Compound, System, Functional, Remark, Initial-state O 1s core-level binding energy shift relative to the O average in the defect-free film [eV], Initial-state O 1s core-level binding energy shift relative to the same atom in the defect-free structure [eV]
underdense amorphous InGaZnO₄ of density 5.24 g/cm³, "O atom (bonded to 1 In, 1 Ga and 1 Zn; 3.18 Å from the defect) at an O vacancy (charge 0; the missing O was bonded to 1 Ga and 2 Zn; nearest metals Ga at 1.4 Å, Zn at 1.6 Å, Zn at 2.4 Å, Zn at 3.2 Å and In at 3.5 Å)", r²SCAN, not checked against measurements; a learned potential made the glass; with the core hole its sign may differ, -0.60, -0.04